First-principles data

| Compound | Case | Theory | Remark | Core-level Zr 3d5/2 binding-energy shift (relative to the substrate's own line) [eV] | Final-state (screening) part of the Zr 3d5/2 shift (relative to the substrate's own line) [eV] |
|---|---|---|---|---|---|
| ZrO2(-111) (monoclinic, hydroxylated, bridging OH at 4.5 nm⁻²) | surface Zr atom (bonded to 7 O, and to O of the adsorbate; 1.2 Å below the adsorbate-free surface's top heavy atom) beside intact adsorbed CoCp(CO)2, surface coverage 0.75 nm⁻² | r2SCAN ΔSCF on r2SCAN+rVV10 geometries | its lab check passed, but had no case like this; less sure, as electrons probably drifted into a level that the hole pulls down; less sure for a transition metal in a compound | 0.49 | 0.01 |